At the DFT-PBEsol level, fluorite-type PtAl2 (110) in Fm-3m (12.6-Å-thick slab) (remark: doubtful: it includes the strain energy of another functional's geometry) shows a surface energy γ of 1.48 J m⁻².
According to DFT (r2SCAN), NbS (11-20) in P-6m2 (6.5-Å-thick slab) has a surface energy γ of 1.31 J m⁻².
According to DFT-PBEsol, Ru2Rh (001) in C2/c (8.5-Å-thick slab) (remark: doubtful: it includes the strain energy of another functional's geometry) has a surface energy γ of 2.84 J m⁻².
At the DFT-PBEsol level, W2Mo3 (100) in C2/m (6.4-Å-thick slab) shows a surface energy γ of 3.53 J m⁻².
At the DFT (LDA) level, Mo2N (10-11) in R-3m (12.2-Å-thick slab) shows a surface energy γ of 2.80 J m⁻².
At the DFT (LDA) level, NiAs-type NiSb (10-10) (13.6-Å-thick slab) shows a surface energy γ of 1.09 J m⁻².
At the optB86b-vdW level, TiNiGeV (100) in Pmn21 (4.2-Å-thick slab) (remark: doubtful: it includes the strain energy of another functional's geometry) shows a surface energy γ of 1.92 J m⁻².
According to DFT-PBEsol, Sr4Bi2O (100) in I4/mmm (12.6-Å-thick slab) (remark: doubtful: it includes the strain energy of another functional's geometry) has a surface energy γ of 0.88 J m⁻².
According to DFT (r2SCAN), Hf2TiC3 (10-10) in P-3m1 (5.5-Å-thick slab) (remark: doubtful: it includes the strain energy of another functional's geometry) has a surface energy γ of 4.06 J m⁻².
At the DFT-PBEsol level, VMoGe4 (100) in P21/m (18.9-Å-thick slab) shows a surface energy γ of 1.98 J m⁻².
At the DFT-PBEsol level, K3P (0001) in P63/mmc (19.4-Å-thick slab) (remark: doubtful: it includes the strain energy of another functional's geometry) shows a surface energy γ of 0.20 J m⁻².
According to PET-OMat-S (machine-learned potential), Ir2Co3 (001) in Immm (19.4-Å-thick slab) has a surface energy γ of 2.58 J m⁻².
At the DFT-PBEsol level, thortveitite-type Cd2As2O7 (110) in C2/m (5.5-Å-thick slab) shows a surface energy γ of 0.57 J m⁻².
According to vdW-DF-cx, fluorite-type NiSi2 (111) (6.2-Å-thick slab) has a surface energy γ of 1.45 J m⁻².
According to DFT-PBE, NiAuSn8 (010) in C222 (5.8-Å-thick slab) has a surface energy γ of 0.24 J m⁻².
According to DFT-PBE, Hf3CN2 (001) in I4/mmm (20.7-Å-thick slab) has a surface energy γ of 1.25 J m⁻².
At the PET-MAD-S 1.6 (machine-learned potential) level, Al2PAs (100) in P-4m2 (17.9-Å-thick slab) shows a surface energy γ of 0.91 J m⁻².
At the MACE-MPA-0 (machine-learned potential) level, CoCu3 (001) in Cmcm (7.0-Å-thick slab) shows a surface energy γ of 1.61 J m⁻².
According to DFT (LDA), ZrAlC2 (110) in P4/mmm (11.4-Å-thick slab) has a surface energy γ of 1.38 J m⁻².
According to PET-MAD-S 1.6 (machine-learned potential), the (100) surface of C54 TiSi2 in Fddd (5.9 Å film) has a surface energy γ of 2.16 J m⁻².
According to DFT-PBEsol, monoclinic Ga2S3 (010) (9.6-Å-thick slab) has a surface energy γ of 0.50 J m⁻².
At the DFT-PBE level, ZrPtSi2 (010) in Pmc21 (6.9-Å-thick slab) (remark: doubtful: it includes the strain energy of another functional's geometry) shows a surface energy γ of 2.30 J m⁻².
At the PET-OMat-S (machine-learned potential) level, the (11-20) surface of FeCoNi in P3m1 (5.0 Å film) shows a surface energy γ of 2.36 J m⁻².
According to SevenNet-l3i5 (machine-learned potential), LaCu2InO4 (010) in C2/m (9.1-Å-thick slab) has a surface energy γ of 0.58 J m⁻².